formula  space group  system  observed  theory  remark  result
InGaN2  R3m  Sn substituting for In, 1 in 7  -  PBEsol  -  cell parameter a 3.358 angstrom; c lattice constant 16.56 angstrom; mean distance between the dopant and its 4 nearest neighbours 2.070 angstrom; change in average atomic volume 0.567 %
ThRu2  I41/amd  Ba substituting for Th, under +1% of biaxial strain in the (001) plane, 25% Ba  -  PBEsol  doubtful: the average over energy may be far from the value at the Fermi level itself, and can even change the other way  near-Fermi-level density of states (DOS, window half-width ≈ 0.4 eV) 1.256 states/eV per atom
Fe$_2$RuPb(110) slab  Fm-3m  slab thickness = 4.3 Å  -  PBEsol  doubtful  near-Fermi-level density of states (DOS, window half-width ≈ 0.2 eV) 0.991 states/eV per atom
TiNbC$_2$(110) slab  P4/mmm  slab thickness = 4.4 Å  -  WC  -  work function Φ 3.5 eV
LaNi$_2$SiGe(110) slab  I4mm  slab thickness = 4.1 Å  -  SevenNet-0 (machine-learned potential)  -  surface formation energy 1.0 J/m²
wurtzite MgO  P63mc  (11-20) surface, 8.3 Å film  MgO (phase not stated): surface energy 1.2 J/m² (single crystal, effective cleavage initiation energy, approximate mean, precracked and tested at 77 K, double-cantilever beam cleavage)  rigid-ion Morse (force field)  -  surface formation energy 1.3 J/m²
Sb$_2$S$_3$  C2/m  isolated sheet, 3L  -  PBE+D3(BJ)  -  ionization potential 5.8 eV
ZrTiS4  P21/m  (010) surface, 5.6 Å film  -  PET-OMAD-S+D3(BJ) (machine-learned potential)  -  surface formation energy 1.3 J/m²